crystal, space group, method, bulk elastic modulus [GPa], expt.
Hf3Zr2C2, P3m1, DFT (PBEsol), 138, -
Co2TiO6, P21/c, r2SCAN meta-GGA, 249, -
lutetium monochloride (LuCl), "P-6m2, No. 187", r2SCAN meta-GGA, 52, -
GaHf2O8Sb, "Immm, No. 71", r2SCAN meta-GGA, 219, -
Ge6Ir7Sc4, "Im-3m, No. 229", r2SCAN meta-GGA, 193, -
AlF5Mg, "Immm, No. 71", r2SCAN meta-GGA, 110, -
zinc telluride (ZnTe), -, r2SCAN+rVV10, 52, bulk modulus = 50.9 GPa
C2ScTc, "P63/mmc, No. 194", r2SCAN meta-GGA, 269, -
Be4S3Te, "I-42m, No. 121", r2SCAN+rVV10, 86, -
Mg2AlNbO6, R3, r2SCAN meta-GGA, 194, -
Bi4Nb20O13, "P4/mmm, No. 123", r2SCAN meta-GGA, 178, -
BeCu, "R-3m, No. 166", DFT (PBEsol), 151, -